Simulation summary

As3BiGa4 (010) surface in Amm2, outermost layer half a layer of As, subsurface Ga / r2SCAN+rVV10 / outer atoms move out from slab middle (As) 0.08 Å